Computed values

Crystal; Case; Functional; Remark; Result
gaseous TaI; name: tantalum monoiodide; PBE0-D3(BJ)//ωB97X-D3(BJ); "the singlet is spin-contaminated, so the true gap may differ much; a ground state's spin is unsure"; spin-splitting energy E_singlet − E_quintet (no ZPE) 0.47 eV
the gas-phase ion-pair formation e⁻ + Te(OH)2 → Te(OH)⁺ + OH⁻ + e⁻; -; ωB97M-V//ωB97X-D3(BJ); not checked against measurements; thermodynamic threshold energy at 0 K 9.72 eV
zinc-blende SiGe; nearest-neighbor Hᵢ–Ga_{Si} pair, an ordered alloy, charge 0, Cs symmetry, local vibrational mode: the 2nd highest of 4 found about its light atoms, in a phonon gap; DFT (r2SCAN); less sure, as it changed much in a smaller cell; tilt of the defect H atom's oscillation direction away from ⟨111⟩ 23 °
amorphous mixed oxide of indium, gallium and zinc in the atomic proportions 3:1:2; "Zn atom (neighbours O at 1.91, 1.99, 2.06 and 2.18 Å; nearest metal Zn at 2.67 Å; 2.04 Å from the defect) at an O vacancy (charge +2; the missing O was bonded to 1 In, 2 Ga and 1 Zn; nearest metals Zn at 2.0 Å, In at 2.1 Å, Ga at 2.2 Å, Ga at 2.3 Å and In at 3.7 Å)"; LAK on r2SCAN geometries; "such values missed their lab check; a learned potential made the glass; includes a lasting rearrangement of the glass"; "C_Q (e²qQ/h) of ⁶⁷Zn -27.8 MHz; quadrupolar asymmetry parameter ηQ 0.68"
gaseous SH(NEtMe); name: (ethylmethylamido)hydridosulfur; binary-encounter-Bethe (BEB) theory on Hartree-Fock orbitals with an ωB97M-V threshold; not checked against measurements; "electron-impact ionisation rate coefficient for Maxwellian electrons at kT = 2 eV 4.2e-16 m³/s; electron-impact ionisation rate coefficient for Maxwellian electrons at kT = 3 eV 3.1e-15 m³/s; electron-impact ionisation rate coefficient for Maxwellian electrons at kT = 5 eV 1.9e-14 m³/s; electron-impact ionisation rate coefficient for Maxwellian electrons at kT = 10 eV 9.7e-14 m³/s"
amorphous InGaZnO4 (cooled at 270 K/ps); Zn atom (bonded to 4 O at 1.89 to 2.22 Å), defect-free, quenched sample 5; r2SCAN with semicore states; "such values missed their lab check; a learned potential made the glass"; C_Q (e²qQ/h) of ⁶⁷Zn 44.8 MHz
(Al_Hf, V_O) defect pair at the 180° domain wall parallel to (010) in the polar orthorhombic Pca2₁ phase of Hf₀.₅Zr₀.₅O₂; opposite sign of tetragonal distortion in the two domains, no polar-layer offset, local Pbca structure, cations layered along [001], defect of charge +1 at fractional coordinates (0, 0, 0) and (0.25, -0.25, 0.25) of the paraelectric parent, 3-coordinated oxygen site, wall area 53 Å² per defect, oxygen crosses the cation plane as the wall moves; r2SCAN on r2SCAN+rVV10 geometries; "not checked against measurements; a lower path may be missing; uncorrected for its images' field, which can attract the wall"; "domain-wall step barrier through the defect, easier direction 0.816 eV; Ea for the wall step through the defect, harder direction 0.984 eV; overall activation energy for the domain wall to cross the defect, easier direction 1.062 eV; ΔE_barrier for the DW to pass the defect, overall, harder direction 1.063 eV"
reaction 1/2 [NiCl2]2(g) + 3/4 Si2H6(g) → NiSi(s) + 1/2 SiCl4(g) + 9/4 H2(g); -; ωB97M(2) with measured sublimation enthalpies and rev-vdW-DF2's formation energy of the solid; the same calculation in ωB97M-V missed its lab check; heat of reaction at 298 K (ΔH) -3.29 eV
V_O + N near the interface of a-SiO₂ on a-InGaZnO₄; 3.3 Å deep in a-InGaZnO₄, measured from interface 1; DFT (r2SCAN); "one site in one model; includes a wider rearrangement of the stack; not checked against measurements"; energy required to remove the N atom to a free neutral atom at fixed defect charge 0 3.64 eV
polar orthorhombic (Pca21) HfO₂ with In on 6.25% of the cation sites and compensating vacancies on 1.56% of the O sites; σ = 0, Hf₃₀In₂O₆₃ SQS (one configuration), homogeneous P reversal through Pbcm, O anions traversing the metal planes; DFT-PBEsol; not checked against measurements; "activation barrier for ferroelectric switching 178.7 meV per formula unit; energy difference between the reversed and initial states at fixed dopant positions 11.7 meV per formula unit; Ps = ΔP/2 along the c axis 68.0 μC/cm2"
Si (Fd-3m) with Bi on 1.56% of the Si sites (7.7×10²⁰ cm⁻³); periodic array of neutral dopants, at the undoped r2SCAN lattice; DFT (r2SCAN); -; "direction-averaged linear strain of the lattice at zero stress 0.354 %; solute lattice expansion coefficient (linear strain per solute number density) 4.56 Å^3"
(110) face of bare tungsten; ordered monolayer of the alkyne C14H26 (R-C≡CH → RCC* + ½ H2, R = dodecyl), packing density 4.04 molecules/nm², 2 per supercell; optB88-vdW on rev-vdW-DF2 geometries; "this kind of calculation missed its lab check; such changes were mostly too negative; noisy by about 0.05 eV"; work function change upon coating -1.06 eV
Co(NH₃)₄(H₂O)₂³⁺ (aq); octahedrally coordinated, singlet spin state; ωB97M-V/SMD//B3LYP-D4 with no outer waters; -; "lowest Wiberg bond order from Co to ammonia 0.41; highest Wiberg bond order from Co to ammonia 0.49; Wiberg index of the cobalt–water bond 0.27"
gas-phase reaction Si(OiPr)4 → SiH(OiPr)3 + Me2CO; -; ωB97M-V//PBE0-D3(BJ); not checked against measurements; "reaction enthalpy change, ΔH_rxn (298 K) 176.6 kJ/mol; Gibbs free energy change of the reaction at 298 K and 1 bar 115 kJ/mol; Gibbs free energy change of the reaction at 500 K and 1 bar 71 kJ/mol; Gibbs free energy change of the reaction at 700 K and 1 bar 28 kJ/mol"
[Hf(OH)₂(H₂O)₆]²⁺ + C₂H₂O₄ = [Hf(C₂O₄)(H₂O)₆]²⁺ + 2 H₂O (aqueous); ligand, in any protonation state: oxalate; ωB97M-V/SMD//B3LYP-D4 with 12 explicit outer waters plus a DLPNO-CCSD(T) correction found without them; not checked against measurements, and ωB97M-V/SMD's mean absolute error on binding constants is 1.8 log units; decadic logarithm of Keq at 25 °C 14.4
O₃ adsorbed on the hydroxylated bixbyite In₂O₃ (111) surface (3.4 bridging OH nm⁻²); adsorbed as the whole molecule, 0.56 per square nanometre; RPBE-D3//r2SCAN+rVV10; not checked against measurements; adsorption energy (negative if bound) -0.46 eV
isolated neutral F–In diatomic system; lowest state found, E_int/Vnn, with Vnn the nuclear repulsion energy; scalar-relativistic r2SCAN; not checked against measurements; "interatomic screening function at 1.1 Å separation 0.00741; interatomic screening function at 1.2 Å separation 0.00451; interatomic screening function at 1.3 Å separation 0.00243; interatomic screening function at 1.4 Å separation 0.000969; interatomic screening function at 1.5 Å separation -3.42e-05; interatomic screening function at 1.6 Å separation -0.000714"
gaseous Os(PF3)3; -; ωB97M(2)//PBE0-D3(BJ); a ground state's spin is unsure; singlet–triplet gap, E(triplet) − E(singlet) 31.4 kJ/mol
initially bare Ge(100), with buckled dimers (p(2×2)), after adsorbing 4.7 F per nm²; reaction 1/2 F2(g) → F(surface), 1.28 nm² cell; HSE06//r2SCAN+rVV10; r2SCAN+rVV10 missed its lab check on metals; "mean reaction energy between zero coverage and this coverage -3.66 eV; mean differential reaction energy over the coverage step from 3.1 per nm² to this coverage -3.64 eV"
SiO₂(101) (α-cristobalite, 4.9 single silanols/nm²); "reaction O-GaMe2* + O → O-GaMe(CH2)* + OH (hydrogen abstraction by a radical; following O-H* + GaMe3 → O-GaMe2* + CH4; the grafted Ga is bonded to one O and one OH of the surface), in-plane supercell area of 1.63 nm²"; rev-vdW-DF2//r2SCAN+rVV10; not checked against measurements; "overall reaction energy ΔE (isolated reactants → isolated products) -0.13 eV; reaction energy from isolated reactants to adsorbed products (before desorption) -0.50 eV; energy cost of releasing the product molecule from the surface into the gas phase 0.38 eV"
gas-phase dissociation MoCpCl2 → MoCl2 + Cp; -; PBE0-D3(BJ)//ωB97X-D3(BJ); not checked against measurements; bond strength (BDE, 0 K) 3.74 eV
GaN; La_{Ga} defect; r2SCAN with HSE06 band edges; "less sure for a partly filled d or f shell; the host's gap may be too narrow"; "donor level (1+/0) above Ev 0.34 eV; donor level (1+/0) below Ec 2.87 eV"
the reaction Mo((CH3)3CN)2(N(CH3)2)2* + O* → Mo(CH3C(CH2)(CH3)N)((CH3)3CN)(N(CH3)2)2* + OH* on Mo(321); -; rev-vdW-DF2; this method puts whole depositions too far uphill; ΔE_rxn (species adsorbed separately) -0.43 eV
gas-phase reaction InH2F → InH + HF; -; transition-state theory on ωB97M-V//PBE0-D3(BJ); not checked against measurements; "log10 k∞ (s⁻¹) at 200 °C -6.9; log10 k∞ (s⁻¹) at 300 °C -3.4; log10 k∞ (s⁻¹) at 400 °C -0.8"